Formula  Symmetry  Functional  Remark  Net moment [μB/atom]  measured
NbTaZnO6  P21212, #18  HSE06  -  0.0  -
VHfN3  P63/mmc, #194  r²SCAN  -  0.0  -
NbTiO3N  P1, #1  r²SCAN  -  0.0  -
Y4C7  P21/c, #14  r²SCAN  -  0.0  -
Tb2ReC2  Pnma  r²SCAN  4f moments left out  0.0  -
CdAu5Si  Cmcm, #63  r²SCAN  -  0.0  -
ScGaNb2O8  Cm  r²SCAN  -  0.0  -
GaGeCN  P3m1, #156  r²SCAN  -  0.0  -
RhLa3O  Pnma, #62  r²SCAN  -  0.0  -
Au3V2N  P-3m1, #164  r²SCAN  -  0.0  -
BaRu2H6  Fd-3m  r²SCAN  -  0.0  -
CdPo  F-43m, #216  r²SCAN  -  0.0  -
Au4Pd3Bi2Te6  P-3m1, #164  r²SCAN  -  0.0  -
Co2O3  Pbcn, #60  r²SCAN  -  0.0  -
Nb4SeS3  P-6m2, #187  r²SCAN  -  0.0  -
rhombohedral GeTe  -  r²SCAN  -  0.0  -
IrRhNdLaO6  P21, #4  r²SCAN  4f moments left out  0.0  -
Fe4MnHf  F-43m, #216  r²SCAN  -  1.9  -
ZrSc2Te2  I4/mmm, #139  r²SCAN  the magnetic order is undecided  0.2  -
Ta2Lu3NaRb4O12  P2, #3  r2SCANh  -  0.0  -
SnCdRb2Te4  I-42m, #121  r2SCAN+rVV10  -  0.0  -
Sc2O  I41/amd  r²SCAN  -  0.0  -
Be8Ni4Si  I4/m, #87  r²SCAN  -  0.0  -
MoFe5Al2  R-3m  revTPSS  the magnetic order is undecided  0.5  -
Ga4SiS4  I-4, #82  HSE06  -  0.0  -
ZnBi5PbLi5Cl24  I-4, #82  r2SCAN+rVV10  -  0.0  -
rhombohedral FeBiO3  -  r2SCAN+U+rVV10  -  0.0  FeBiO3 (perovskite): saturation moment per atom 0.01 μB (in a saturating field, 5 K, weak ferromagnetism of canted antiferromagnet, epitaxial film, SQUID magnetometry)
Al2Be2CSe2S  Pmm2, #25  r²SCAN  -  0.0  -
Ra2Sr2HgSi  P21/m  r²SCAN  -  0.0  -
In4AsP3  P63mc, #186  r2SCAN+rVV10  -  0.0  -
Dy9S8F11  C2/m, #12  r2SCAN+rVV10  4f moments left out  0.0  -
rhombohedral TiBaO3  R3m, #160  r2SCAN+rVV10  -  0.0  -